Simulation summary

r²SCAN + spin-orbit coupling gives β-Ta2H (relaxed using the r2SCAN functional, a the shortest axis and c the longest) a ballistic conductance per area (across the (001) plane) of 0.736 ×10¹⁵ S/m², a ballistic conductance per area (across the (100) plane) of 0.910 ×10¹⁵ S/m², a ballistic conductance per area (across the (010) plane) of 0.759 ×10¹⁵ S/m², a ballistic conductance per area (across the (110) plane) of 0.840 ×10¹⁵ S/m², a ballistic conductance per area (across the (101) plane) of 0.847 ×10¹⁵ S/m² and a ballistic conductance per area (across the (011) plane) of 0.798 ×10¹⁵ S/m².
r²SCAN+rVV10 gives the band of the O-C stretch of CH3 bonded to O (mixed with the antisymmetric Si-O stretch of O bonded to two Si; the lower in wavenumber of 2 such; one mode per cell) at the reacting site after the step O-H* + SiPh(OMe)3 → O-SiPh(OMe)2* + MeOH on amorphous SiO2 with 4.1 OH per nm² (1.5 nm² cell) (remark: one small patch, and a learned potential made the glass; the product may have lower forms) a mean length of the stretching bonds of 1.441 Å, a Cartesian force constant between the bond's two atoms (along the bond) of 19.1 eV/Å² and a share of the named motion in the band of 33 %.
PBE0-D3(BJ)//ωB97X-D3(BJ) predicts that gaseous Ti(NEt2)⁺ (triplet, rearranged, cation of: (diethylamido)titanium) (remark: the singlet is spin-contaminated, so the true gap is probably about twice this) has an electronic energy of the singlet relative to the triplet of 0.39 eV.
PBEsol (partly with r²SCAN force constants) + T-matrix and Boltzmann transport gives the point defect N_O in rock-salt MgO (defects of charge -1, ignoring scattering from mobile carriers) (remark: the same calculation in r2SCAN missed its lab check on dopants that give free carriers; the defect's scattering is probably a little low) a threshold defect concentration (lowering the lattice thermal conductivity at 300 K by 10%) of 2e+20 cm⁻³.
transition-state theory on optB88-vdW//r²SCAN+rVV10 gives the reaction [C4H7O]* + HfI4 → I* + [C4H7O]HfI3* at a full inhibitor layer of butanal (bound by butanal → C4H7O* + ½ H2; 4.0 per nm²) on bare W(110) slab (supercell area 1.48 nm², p_gas = 10 Pa) (remark: not checked against measurements; a product has no bond to the surface, and might desorb; from a constrained structure, not a true saddle; the product can fall back, so it assumes a further step that takes 1 s; the top may be a constrained point on the way into the layer; with estimated vibrations) a log10 of the net rate per site in s⁻¹, ignoring competing reactions (150 °C) of -3.7, a log10 of the net rate per site in s⁻¹, ignoring competing reactions (250 °C) of -5.8 and a log10 of the net rate per site in s⁻¹, ignoring competing reactions (350 °C) of -7.1.
r²SCAN ΔSCF on r²SCAN+rVV10 geometries gives a surface Rh atom (bonded to 9 Rh, and to W of the adsorbate; level with the adsorbate-free surface's top heavy atom) beside reacted W(CO)6 (split into C4O4W (on Rh) and 2 × CO (on Rh)) on bare Rh(111) (coverage 1.01 per nm²) (remark: its lab check passed, but had no case like this; other products may be lower) a core-level Rh 3d5/2 binding energy (from the Fermi level, calibrated to one measured line) of 307.13 eV, a core-level Rh 3d5/2 binding-energy shift (relative to the substrate's own line) of -0.09 eV, an initial-state part of the Rh 3d5/2 shift (relative to the substrate's own line) of -0.23 eV and a final-state (screening) part of the Rh 3d5/2 shift (relative to the substrate's own line) of 0.14 eV.
RPBE on r²SCAN+rVV10 geometries gives a ferroelectric Pca2_1 Hf0.5Zr0.5O2(001) film sandwiched between Mo(110) electrodes under short-circuit conditions (8 cation planes thick, ordered alloy, bcc Mo strained to fit the film, abrupt single-domain model, polarization counted from cubic fluorite, polarized from bottom to top, with one O vacancy in the outermost layer at the top interface, one per 79 Å², neutral cell) (remark: not checked against measurements) a vacancy formation energy (relative to O2 at 0 K, uncorrected) of 3.62 eV.
r²SCAN-D4/SMD//B3LYP-D4 with no outer waters and a literature proton hydration energy predicts that the aqueous half-reaction [Ni(H2O)6]³⁺ + e⁻ ⇌ [Ni(H2O)6]²⁺ (remark: the same calculation in ωB97M-V/SMD missed its lab check; the method's mean absolute error on like measurements is 0.26 V) has a standard reduction potential vs SHE of 3.06 V.
PBEsol predicts that H migration by the interstitial mechanism in 3C-SiC (F-43m) (path: the lowest for long-range travel, charge +1) (remark: not checked against measurements) has a migration barrier of 0.45 eV, a migration volume (positive if pressure raises the barrier) of -0.7 Å³, a slope of the migration barrier with tensile biaxial strain in the (001) plane (minimum over orientations) of -9 meV/%, a slope of the migration barrier with tensile biaxial strain in the (001) plane (maximum over orientations) of 54 meV/%, a slope of the migration barrier with tensile strain under uniaxial stress along [110] (minimum over orientations) of -5 meV/% and a slope of the migration barrier with tensile strain under uniaxial stress along [110] (maximum over orientations) of 64 meV/%.
transition-state theory on r²SCAN+rVV10 gives tetrakis(dimethylamido)molybdenum adsorbed on a full inhibitor layer of acetylacetone (enol) (bound by Hacac + OH* → C5H7O2* + H2O; 3.6 per nm²), less one molecule per cell, on a-Al2O3 with an OH site density of 7.2 sites/nm² (cell footprint 1.11 nm²) (remark: not checked against measurements; one patch of a glass that a learned potential made; the slab has a lower form; with estimated vibrations) a Arrhenius activation energy of molecular desorption (250 °C) of 0.65 eV, a log10 of the prefactor of molecular desorption in s⁻¹ (250 °C) of 18.6, a log10 of the rate constant of molecular desorption in s⁻¹ (150 °C) of 10.9 and a log10 of the rate constant of molecular desorption in s⁻¹ (250 °C) of 12.4.
r2SCAN predicts that the asymmetric 53° grain boundary (12 -10 -2 3)/(-4 -6 10 13) in hcp Ru with interstitial C (stability rank 3 (of 123 sites, from the most stable down) by ML interatomic potential, 0.77 solute atoms per nm² of area) has a shortest C-Ru distance of 2.06 Å, a Bader charge of the C solute of -0.83 e and a Voronoi volume of the C solute of 10.4 Å³.
CCSD(T)//ωB97X-D3(BJ) predicts that the gas-phase dissociative ionization e⁻ + Ga(NMe2) → Ga + NMe2⁺ + 2 e⁻ (remark: not checked against measurements; a ground state's spin is unsure; the ion is taken intact, though it has a lower isomer) has a thermochemical threshold energy at 0 K of 12.13 eV.
r2SCAN gives the CTB on (111) in ZnSe (F-43m) (rotational twin, εxx = εyy = +2% (x, y in the twin plane)) an expansion normal to the fault of 0.015 Å and a step in an electron's potential energy across the fault (going towards the cation face) of 0.016 eV.
LAK on r²SCAN geometries gives an In atom (bonded to 6 O; 2.81 Å from the defect) at an O vacancy holding two H (charge +2; as one H on metal and a hydroxyl; the missing O was bonded to 1 In, 1 Ga and 1 Zn; nearest metals Ga at 1.8 Å, In at 2.4 Å, Zn at 2.5 Å, Zn at 3.0 Å and Ga at 3.6 Å) in non-crystalline InGaZnO4 (remark: such values missed their lab check, which had only other elements; a learned potential made the glass) a quadrupole coupling C_Q of ¹¹⁵In of -132 MHz.
HSE06 gives polar orthorhombic (Pca21) HfO2 with Al on 12.5% of the cation sites and compensating vacancies on 3.12% of the O sites (cell and ions relaxed to zero stress, single Hf28Al4O62 SQS cell) (remark: not checked against measurements; a more distorted form of the stress-free polar phase is lower) a mean optical permittivity of 4.20.
transition-state theory on ωB97M-V//r²SCAN+rVV10 gives the reaction O-H* + Hf(NMe2)4 → O-Hf(NMe2)3* + HNMe2 (Hf(NMe2)4 = tetrakis(dimethylamido)hafnium) at a full inhibitor layer of (diethylamino)trimethylsilane (bound by SiMe3(NEt2) + H* → SiC3H9* + C4H11N; 2.5 per nm²), less one molecule per cell, on a-HfO2 with an OH site density of 6.7 sites/nm² (supercell area 1.19 nm², p_gas = 10 Pa) (remark: not checked against measurements; from a constrained structure, not a true saddle; one patch of a glass that a learned potential made; the top may be a constrained point on the way into the layer; with estimated vibrations) a Arrhenius activation energy of the reaction from the adsorbed state (250 °C) of 0.20 eV, a log10 of the rate constant of the reaction from the adsorbed state in s⁻¹ (250 °C) of 10.2, a log10 of the reverse rate constant in s⁻¹ (250 °C) of 9.3 and a log10 of the reaction probability per collision (250 °C) of 0.0.